We ran DFT-r2SCAN on Ce replacing In (Ce_In) in amorphous InGaZnO (atomic ratio In:Ga:Zn:O = 14.3:14.3:14.3:57.1) (Δμ_Ce = 0 (fcc), Δμ_In = 0 (tetragonal), E_F − E_VBM = 0, site average) (remark: the same calculation in HSE06 failed its lab check; a learned potential made the glass) and found that its E_form for charge state +1 is -6.15 eV. When H on O's site in amorphous HfSiO4 (mean over sites, Fermi level at the valence band's top, against H2 molecules and O2 molecules) is calculated with DFT-r2SCAN (remark: the same calculation in HSE06 failed its lab check; a learned potential made the glass), the E_form for charge state +1 is 2.27 eV, the E_form for charge state 0 is 6.08 eV and the E_form for charge state -1 is 9.73 eV. We ran DFT-r2SCAN on Al replacing Hf (Al_Hf) in amorphous HfO (atomic ratio Hf:O = 33.3:66.7) (Δμ_Al = 0 (fcc), Δμ_Hf = 0 (hcp), E_F − E_VBM = 0, site average) (remark: the same calculation in HSE06 failed its lab check; a learned potential made the glass) and found that its E_form for charge state 0 is 3.94 eV and its E_form for charge state -1 is 4.36 eV. When interstitial O in amorphous LaAlO3 (mean over sites, Fermi level at the valence band's top, against O2 molecules) is calculated with DFT-HSE06 (remark: this method failed its lab check; a learned potential made the glass), the E_form for charge state +1 is -0.65 eV, the E_form for charge state 0 is 0.32 eV, the E_form for charge state -1 is 2.70 eV and the E_form for charge state -2 is 4.26 eV. When an interstitial H atom (H_i) in amorphous LaO (atomic ratio La:O = 40:60) (site average at E_F = E_v, μ from the H2 molecule) is calculated with DFT-HSE06 (remark: this method failed its lab check; a learned potential made the glass), the E_form for charge state +1 is -3.25 eV, the E_form for charge state 0 is 0.95 eV and the E_form for charge state -1 is 3.27 eV.